Calculated properties

Formula	Symmetry	System	Method	Remark	Energy of formation [eV]
YHfSb	P4/nmm	neutral Hf vacancy, 24-atom cell, from the pure elements	r2SCAN	-	1.32
orthorhombic AuRh$_{2}$Sc$_{5}$	Fmmm	neutral Sc vacancy defect (Vac$_\text{Sc}$) (9-fold site), relative to the pure elements, supercell of 32 atoms	PBEsol	-	2.26
stannite-type InMn$_{2}$CuSe$_{4}$	I$\bar{4}$2m	neutral native Mn interstitial (Mn$_\text{i}$), relative to the pure elements, supercell of 32 atoms	HSE06	doubtful: it includes the strain energy of another functional's geometry	1.38
rhombohedral In$_{3}$Mg$_{2}$	R$\bar{3}$m	neutral In vacancy defect (Vac$_\text{In}$) (next to 9 In and 3 Mg), indium-rich, 35 atoms/cell	LDA	doubtful: it includes the strain energy of another functional's geometry	0.61
NaAu3TiTe4	P-43m	neutral Na-on-Au antisite, 36-atom cell, from the pure elements	SevenNet-0+D3(BJ) (machine-learned potential)	-	-1.21
rhombohedral ZrBaP$_{2}$	R$\bar{3}$m	neutral Li interstitial (Li$_\text{i}$), relative to the pure elements, supercell of 28 atoms	PET-OMAD-S (machine-learned potential)	-	-0.26
monoclinic AlGa$_{4}$As$_{3}$Sb$_{2}$	Cm	neutral As vacancy defect (Vac$_\text{As}$) (next to 1 Al and 3 Ga), relative to the pure elements, supercell of 30 atoms	PET-MAD-S 1.6 (machine-learned potential)	-	3.71
orthorhombic AlPd$_{4}$Ti$_{3}$	Pmma	neutral Ti on the Al site (Ti$_\text{Al}$), relative to the pure elements, supercell of 32 atoms	PBEsol	-	0.48